{"formula": "orthorhombic intermetallic LiPrSn₂", "sg": "Cmcm", "xc": "DFT-r2SCAN", "states at the Fermi level [per eV per atom]": 0.26}
{"formula": "La4Pd5Au2", "sg": "P2/m", "xc": "DFT-r2SCAN", "states at the Fermi level [per eV per atom]": 0.39}
{"formula": "tetragonal cobalt zinc arsenide (CoZnAs)", "sg": "P4/nmm", "xc": "DFT-r2SCAN", "states at the Fermi level [per eV per atom]": 0.36}
{"formula": "orthorhombic RuN₂ (ruthenium dinitride)", "sg": "Pnnm", "xc": "DFT-r2SCAN", "states at the Fermi level [per eV per atom]": 0.34}
{"formula": "Heusler MnNi₂Sn", "sg": "Fm3̄m", "xc": "DFT-r2SCAN", "states at the Fermi level [per eV per atom]": 0.50}
{"formula": "monoclinic intermetallic Ni₂Pd₃Pt₂", "sg": "C2/m", "xc": "DFT-r2SCAN", "states at the Fermi level [per eV per atom]": 0.81}
{"formula": "cubic barium iridium germanide (Ba₃Ir₄Ge₄)", "sg": "I4̄3m", "xc": "DFT-r2SCAN", "states at the Fermi level [per eV per atom]": 0.57}
{"formula": "hexagonal zirconium manganese arsenide (ZrMnAs)", "sg": "P6̄2m", "xc": "DFT-r2SCAN", "states at the Fermi level [per eV per atom]": 0.50}
{"formula": "orthorhombic intermetallic Y₅Pd₆In₁₁", "sg": "Cmmm", "xc": "DFT-r2SCAN", "states at the Fermi level [per eV per atom]": 0.34}
{"formula": "tetragonal lanthanum palladium silver antimonide (La₂Pd₃AgSb₄)", "sg": "P4̄m2", "xc": "DFT-r2SCAN", "states at the Fermi level [per eV per atom]": 0.36}
{"formula": "orthorhombic intermetallic Ca₂Mg₂Cu", "sg": "Cmc2₁", "xc": "DFT-r2SCAN", "states at the Fermi level [per eV per atom]": 0.54}
{"formula": "tetragonal intermetallic NiRuSn₄", "sg": "I4/mcm", "xc": "DFT-r2SCAN", "states at the Fermi level [per eV per atom]": 0.41}
{"formula": "Fe4RuRh15", "sg": "P4/mmm", "xc": "DFT-r2SCAN", "states at the Fermi level [per eV per atom]": 0.85}
{"formula": "tetragonal intermetallic Fe₄Rh₄Pd₅", "sg": "I4/m", "xc": "DFT-r2SCAN", "states at the Fermi level [per eV per atom]": 0.67}
{"formula": "Cu2AlGeS4", "sg": "I-42m", "xc": "DFT-r2SCAN", "states at the Fermi level [per eV per atom]": 0.32}
{"formula": "triclinic H₃Li₄O₁₆P₄V₂", "sg": "P1", "xc": "r2SCAN+U", "states at the Fermi level [per eV per atom]": 0.30}
{"formula": "orthorhombic intermetallic Ta₂NbAu", "sg": "Cmmm", "xc": "DFT-r2SCAN", "states at the Fermi level [per eV per atom]": 0.70}
{"formula": "tetragonal intermetallic Sc₃Zn₂Ga", "sg": "P4/mmm", "xc": "DFT-r2SCAN", "states at the Fermi level [per eV per atom]": 0.73}
{"formula": "hexagonal intermetallic Ag₃Sn", "sg": "P6̄m2", "xc": "DFT-r2SCAN", "states at the Fermi level [per eV per atom]": 0.32}
{"formula": "NbV3W2", "sg": "Cmmm", "xc": "DFT-r2SCAN", "states at the Fermi level [per eV per atom]": 1.20}
{"formula": "tetragonal intermetallic DyRhIn₅", "sg": "P4/mmm", "xc": "DFT-r2SCAN", "states at the Fermi level [per eV per atom]": 0.29}
{"formula": "orthorhombic intermetallic NiPd₆Ag₂", "sg": "Fmmm", "xc": "DFT-r2SCAN", "states at the Fermi level [per eV per atom]": 0.60}
{"formula": "tetragonal intermetallic IrPd₄Al₅", "sg": "P4/mmm", "xc": "DFT-r2SCAN", "states at the Fermi level [per eV per atom]": 0.27}
{"formula": "tetragonal intermetallic Sr₂ZnIn", "sg": "P4/mmm", "xc": "DFT-r2SCAN", "states at the Fermi level [per eV per atom]": 0.40}
{"formula": "YMg3Pt", "sg": "P21/m", "xc": "DFT-r2SCAN", "states at the Fermi level [per eV per atom]": 0.49}
{"formula": "monoclinic titanium niobium carbide (Ti₅NbC₆)", "sg": "C2/m", "xc": "DFT-r2SCAN", "states at the Fermi level [per eV per atom]": 0.19}
{"formula": "orthorhombic intermetallic Mg₃RhSn₂", "sg": "Immm", "xc": "DFT-r2SCAN", "states at the Fermi level [per eV per atom]": 0.38}
{"formula": "monoclinic calcium zinc germanide (Ca₃Zn₄Ge₂)", "sg": "C2/m", "xc": "DFT-r2SCAN", "states at the Fermi level [per eV per atom]": 0.29}
{"formula": "tetragonal intermetallic Ti₂VGa₂", "sg": "P4/mbm", "xc": "DFT-r2SCAN", "states at the Fermi level [per eV per atom]": 0.43}
{"formula": "rhombohedral intermetallic Ba₂PdAl", "sg": "R3m", "xc": "r2SCAN+rVV10", "states at the Fermi level [per eV per atom]": 0.75}
{"formula": "tetragonal scandium cobalt copper silicide (ScCoCuSi₂)", "sg": "I4̄m2", "xc": "DFT-r2SCAN", "states at the Fermi level [per eV per atom]": 0.31}
{"formula": "orthorhombic intermetallic TaFeRuPt", "sg": "Pmmm", "xc": "DFT-r2SCAN", "states at the Fermi level [per eV per atom]": 0.44}